Simulation summary

| Crystal | Space group | Case | Theory | Remark | Result |
|---|---|---|---|---|---|
| ordered In$_{0.5}$Ga$_{0.5}$Se | #160 | freestanding sheet, 4 layers | HSE03 | doubtful | VBM depth below vacuum 5.86 eV |
| indium(III) telluride | #166 | freestanding sheet, 3 layers | PBE+D3(BJ) | - | density of states within about 0.2 eV of the Fermi energy 0.328 states/eV per atom |
| EuGe2-type calcium disilicide | - | (11$\bar{2}$0) face, 11.6 Å film | PBE+D4 | - | density of states within about 0.2 eV of the Fermi energy 0.247 states/eV per atom |
| 3R-indium monoselenide | - | S incorporated on the Se sublattice (site 1 of 2), 1 in 14 | PBE+D3(BJ) | - | energy of substitution -0.20 eV |
| ordered WS$_{0.5}$Se$_{1.5}$ | #10 | - | PET-MAD-S 1.6+D3(BJ) (machine-learned potential) | - | volume per atom 20.1 Å^3/atom |
| SnSSe | - | freestanding sheet | DFT-PBEsol | - | m$_h$* (harmonic average over directions) 0.382 m_e |
| ordered Hf$_{0.5}$Ti$_{0.5}$NiSn | #31 | - | DFT-PBE | - | a 4.272 Å; b-axis lattice constant 8.533 Å; lattice parameter c 6.049 Å; D$_{calc}$ 8.753 g/cc; nearest-neighbor distance averaged over all atoms 2.577 Å; separation of the closest pair of atoms 2.560 Å |
| ScHf$_5$ | #189 | Ta incorporated on the Sc sublattice, 1 in 6 | DFT (r2SCAN) | doubtful: it includes the strain energy of another functional's geometry | energy of substitution 0.60 eV |
| PbCd$_5$Se$_5$Te | #8 | - | DFT-PBEsol | - | volume per atom 30.1 Å^3/atom |
| NaIn$_2$Ga$_3$O$_6$ | - | freestanding sheet | PET-OMat-S (machine-learned potential) | doubtful: the cell and its end members may not have kept one structure | mixing energy relative to isostructural InGaO$_2$ and NaGaO$_2$ sheets -62.80 meV/atom |
| Ta$_2$WPtGe$_4$ | #6 | - | DFT-PBE | - | Ge–neighbour distance averaged over the 6 closest atoms 2.692 Å |
| ordered K$_{1.5}$Na$_{0.5}$SeO$_3$ | #147 | - | DFT-PBEsol | - | elastic Debye temperature θ$_D$ 271.1 K |
| RhCo | #59 | - | DFT (LDA) | - | a 2.590 Å; b-axis lattice constant 4.142 Å; lattice parameter c 4.405 Å; D$_{calc}$ 11.37 g/cc; nearest-neighbor distance averaged over all atoms 2.513 Å; separation of the closest pair of atoms 2.513 Å |
| ScCu$_3$In$_2$O$_6$ | #12 | (010) face, 14.8 Å film | DFT-PBEsol | - | nearest-neighbor distance averaged over all atoms 1.895 Å; separation of the film's two opposite outermost atomic planes 13.01 Å; separation of the closest pair of atoms 1.802 Å |
| antimony oxysulfide | #129 | freestanding sheet, 2 layers | DFT (LDA) | - | VBM depth below vacuum 4.73 eV |
| Sn3N4 | P31c | neutral Sn vacancy (site 1 of 2), 28-atom cell | DFT-PBEsol | - | net magnetic moment of the simulation cell (spin only) 4 Bohr magnetons; maximum site-projected spin moment 0.697 Bohr magnetons |
| ordered NbAs$_{0.5}$P$_{0.5}$ | #44 | (010) face, 6.8 Å film | DFT-PBE | - | WF 4.59 eV |
| AlCu | #166 | Cd incorporated on the Al sublattice, 1 in 16 | DFT-PBE | - | density of states within about 0.4 eV of the Fermi energy 0.302 states/eV per atom |
| HfSe | #187 | - | DFT-PBEsol | - | formation energy per atom -1.29 eV atom⁻¹ |
| tungsten sulfoselenide | #12 | freestanding sheet, 2 layers | DFT (LDA) | - | electron affinity χ 4.01 eV |
| half-Heusler TiPtSn | - | neutral Sn-site vacancy, 24-atom cell, from the pure elements | MS2 | doubtful: it includes the strain energy of another functional's geometry | defect formation enthalpy ΔH$_f$ 4.83 eV |
| Ge2Sn3 | C2/m | neutral Sn vacancy (next to 4 Sn), 30-atom cell | revPBE+D3(BJ) | - | density of states within about 0.4 eV of the Fermi energy 0.251 states/eV per atom |
| ordered Ge$_{0.5}$Sn$_{0.5}$S$_{0.5}$Se$_{0.5}$ | #160 | (11$\bar{2}$0) face, 8.0 Å film | DFT-PBEsol | - | electron affinity χ 3.97 eV |
| ordered Sn$_{0.5}$Ge$_{0.5}$O$_2$ | #113 | (100) face, 4.6 Å film | PBE0@PBE | - | electron affinity χ 5.17 eV |